Simulation summary

Compound, Space group, System, Theory, "Near-Fermi-level density of states (DOS, window half-width ≈ 0.4 eV) [states/eV per atom]"
Sr3Zn11, C2/m, "v_Zn^{0} (site 3 of 4), 28-atom simulation cell", PBEsol, 0.452